DFT results

Crystal	Case	Functional	Remark	Result
pristine MgO (100) facet	surface O atom (bonded to 5 Mg, and to C of the adsorbate; 0.1 Å above the adsorbate-free surface's top heavy atom) beside intact adsorbed CF2, surface coverage 0.71 nm⁻²	r2SCAN ΔSCF on r2SCAN+rVV10 geometries	its lab check passed, but had no case like this; at best metastable, as a reacted form is lower	BE(O 1s) relative to E_vac of the surface prior to adsorption (single-line experimental calibration) 536.33 eV; ΔEB(O 1s) relative to the substrate line 2.46 eV; initial-state contribution to the O 1s core-level shift relative to the substrate peak 2.10 eV; final-state contribution to the O 1s core-level shift relative to the substrate peak 0.36 eV
(101) surface of α-cristobalite SiO2 with a single-silanol density of 4.9 nm⁻²	surface O atom (bonded to H and Si, and to Hf of the adsorbate; 0.1 Å below the adsorbate-free surface's top heavy atom) beside the adsorbed product of the step O-Hf(NEtMe)3* + H → O-Hf(NEtMe)2* + HNEtMe (earlier: Hf(NEtMe)4 binds at O-H and loses NEtMe as HNEtMe), surface coverage 0.61 nm⁻²	PBEsol ΔSCF on r2SCAN+rVV10 geometries	its lab check passed, but had no case like this; the product may have lower forms; less sure, as electrons probably drifted into a level that the hole pulls down	BE(O 1s) relative to E_vac of the surface prior to adsorption (single-line experimental calibration) 538.93 eV; ΔEB(O 1s) relative to the substrate line 0.98 eV
gaseous tetraethoxotitanium (Ti(OEt)4)	O atom (bonded to C and Ti; one of 4 alike), one molecule in free space	HSE06 ΔSCF on r2SCAN+rVV10 geometries	-	O 1s XPS binding energy on the vacuum scale with single-line experimental calibration 536.60 eV; O 1s chemical shift referenced to the oxygen atom bonded to 2 H in the free H2O molecule -3.30 eV
bare (0001) surface of α-Al2O3	O atom (bonded to C; one of 3 alike) of intact adsorbed W(CO)6, surface coverage 0.73 nm⁻²	HSE06 ΔSCF on r2SCAN+rVV10 geometries	its lab check passed, but had no case like this; less sure, as electrons probably drifted into a level that the hole pulls down	BE(O 1s) relative to E_vac of the surface prior to adsorption (single-line experimental calibration) 540.74 eV; ΔEB(O 1s) relative to the substrate line 5.50 eV
bare (001) surface of C54-TiSi2	O atom (bonded to O, and to Ti of the surface) of intact adsorbed O2, surface coverage 0.64 nm⁻²	r2SCAN ΔSCF on r2SCAN+rVV10 geometries	its lab check passed, but had no case like this; the thin slab distorts; the surface is metastable, as it has a lower form; at best metastable, as a reacted form is lower	O 1s binding energy (referenced to the Fermi level, calibrated to one measured line) 531.17 eV
a-Si3N4 with 4.3 NH2/nm² and 4.3 NH/nm²	O atom (bonded to C, and to Si of the surface) of intact adsorbed MeCHO, surface coverage 0.86 nm⁻²	r2SCAN ΔSCF on r2SCAN+rVV10 geometries	its lab check passed, but had no case like this; one small patch, and a learned potential made the glass; the surface is metastable, as it has a lower form; at best metastable, as a reacted form is lower	BE(O 1s) relative to E_vac of the surface prior to adsorption (single-line experimental calibration) 535.04 eV
Ru(0001)-(1×1)-H with H in all fcc hollows	O atom (in C4H10AlO; bonded to C and Al, and to Ru of the surface) of reacted AlMe2(OiPr) (split into C4H10AlO (on Ru) and CH4 (with H from the slab, with no bond to the surface)), surface coverage 0.99 nm⁻²	PBEsol ΔSCF on r2SCAN+rVV10 geometries	its lab check passed, but had no case like this; other products may be lower	O 1s binding energy (referenced to the Fermi level, calibrated to one measured line) 530.89 eV
pristine RuAl (110) facet	O atom (in C2CoNO3; bonded to N) of reacted Co(CO)3(NO) (split into C2CoNO3 (on Al and Ru) and CO (on Ru)), surface coverage 1.00 nm⁻²	r2SCAN ΔSCF on r2SCAN+rVV10 geometries	its lab check passed, but had no case like this; other products may be lower	O 1s binding energy (referenced to the Fermi level, calibrated to one measured line) 531.00 eV